Simulation summary

1. ordered Hf0.5Zr0.5O2 (Pc, monoclinic), lanthanum–hydrogen defect pair (La_Zr–H_i), polar orthorhombic phase, Hf and Zr in alternate (001) planes, charge -1, spin 1/2, about C1 symmetry, nucleus: O with 2 Hf at 2.13 to 2.19 Å and 2 Zr at 2.14 to 2.18 Å, 2.18 Å from the atom with the most spin: r²SCAN on HSE06 geometries (remark: this charge is never the stable one) eQV_zz/h at the ¹⁷O nucleus -0.98 MHz, local spin population from Voronoi analysis 0.074 electrons
2. monoclinic ZrO2, fluorine–germanium defect pair (F_O–Ge_Zr), charge 0, spin 1/2, on the O site with 3 Zr at a mean 2.09 Å, about C1 symmetry, nucleus: O with 3 Zr at 2.11 to 2.19 Å, 2.43 Å from the atom with the most spin: r²SCAN on HSE06 geometries (remark: this charge is never the stable one) eQV_zz/h at the ¹⁷O nucleus -0.53 MHz, local spin population from Voronoi analysis 0.057 electrons
3. hexagonal La2O3, vacancy–hydrogen defect pair (v_O–H_i), charge -3, spin 1, on the O site with 4 La at a mean 2.39 Å, about C3v symmetry, nucleus: O with 4 La at 2.30 to 2.50 Å, 2.5 Å from the atom with the most spin, mean of 3 alike: r²SCAN on HSE06 geometries (remark: not fully relaxed) eQV_zz/h at the ¹⁷O nucleus -1.31 MHz, local spin population from Voronoi analysis 0.104 electrons
4. polar orthorhombic HfO2 (Pca21, orthorhombic), tantalum-for-hafnium substitution, charge -1, spin 1, about C1 symmetry, nucleus: O with 2 Hf at 2.08 Å and 1 Ta at 2.12 Å, 2.12 Å from the atom with the most spin: r²SCAN on HSE06 geometries (remark: the electron may be partly the host's own) eQV_zz/h at the ¹⁷O nucleus 1.93 MHz, local spin population from Voronoi analysis 0.065 electrons
5. MgO (Fm-3m, cubic), nitrogen–hydrogen defect pair (N_O–H_i), charge -1, spin 1/2, about Cs symmetry, nucleus: O with 1 H at 1.98 Å and 6 Mg at 2.05 to 2.19 Å, 1.98 Å from the atom with the most spin: r²SCAN on HSE06 geometries (remark: this charge is never the stable one) eQV_zz/h at the ¹⁷O nucleus -0.12 MHz, local spin population from Voronoi analysis 0.091 electrons
6. InGaZnO4 (P2/m), W on In's site next to Zn on Ga's site, Ga and Zn ordered in rows, charge +1, spin 1/2, on the In site with 6 O at a mean 2.19 Å, about C1 symmetry, nucleus: O with 1 W at 1.99 Å, 1 Zn at 2.07 Å and 2 In at 2.23 Å, 1.99 Å from the atom with the most spin: r²SCAN on HSE06 geometries eQV_zz/h at the ¹⁷O nucleus 1.14 MHz, local spin population from Voronoi analysis 0.045 electrons
7. HfSiO4 (I41/amd), N on O's site next to N on O's site, charge -1, spin 1/2, about C1 symmetry, nucleus: O with 1 Si at 1.62 Å and 2 Hf at 2.18 to 2.23 Å, 2.85 Å from the atom with the most spin: PBEsol on HSE06 geometries (remark: this charge is never the stable one; the sign means little, as η is near 1) eQV_zz/h at the ¹⁷O nucleus 2.47 MHz
8. alpha-Al2O3 (R-3c), interstitial Ni, charge +3, spin 1/2, about Ci symmetry, nucleus: O with 4 Al at 1.84 to 1.99 Å, 4.63 Å from the atom with the most spin, mean of 2 alike: r²SCAN on HSE06 geometries eQV_zz/h at the ¹⁷O nucleus 2.26 MHz, local spin population from Voronoi analysis 0.005 electrons